Calculated properties

crystal; space group; functional; formation enthalpy [eV atom⁻¹]
AgZnF4; P2_1/c, monoclinic; r2SCAN meta-GGA; -1.93
BeHgSi2As4; I-4, tetragonal; HSE06 hybrid DFT; -0.14